DFT results

Crystal & Symmetry & System & Method & Result \\
\hline
C1 N1 Nb1 Ti1 & P-6m2 & phosphorus substituting for carbon (PC) (next to 5 Nb), 8.33% P & AM05 & N(E) within ~0.4 eV of EF 0.496 states/eV per atom \\
ordered Mg0.75Zn0.25O & C2/c & neutral magnesium vacancy (VMg) (site 1 of 2), 32-atom cell & DSH & total magnetic moment per cell 2 μB \\
orthorhombic barium titanate & - & gadolinium substituting for titanium (GdTi), 1 in 8 & DFT-r2SCAN & substitution energy 2.6 eV \\
Ba1 Ga2 Mg3 & C2/m & (100) surface, 7.7 Å film & DFT-HSE06 & calculated energy band gap 0.0 eV \\
Rh5 W1 & P-62m & (10-10) surface, 4.1 Å film & r2SCAN+D3(BJ)-ATM+SOC & vacuum work function 4.3 eV \\
Ag1 Cl6 Cs2 Ir1 & Fm-3m & neutral cesium vacancy (VCs), 30-atom cell, from the pure elements & DFT-PBEsol & E_f 4.3 eV \\
Ca1 Mg1 O6 Ti2 & R3 & gallium substituting for magnesium (GaMg), 1 in 4 & PBEsol+U & total magnetic moment per cell 1 μB; largest local spin magnetic moment μ_spin 0.171 μB \\
Ag1 Al1 Co2 Cu4 & Pmm2 & - & DFT-PBEsol & net magnetic moment μ 0.2 μB/atom \\